Simulation summary

Formula, Symmetry, Method, Remark, Mixing energy relative to TiPN3 and SnPN3 in the Amm2 structure [meV atom⁻¹]
TiSnP2N6, Imm2, HSE06, doubtful: it includes the strain energy of another functional's geometry, 17.00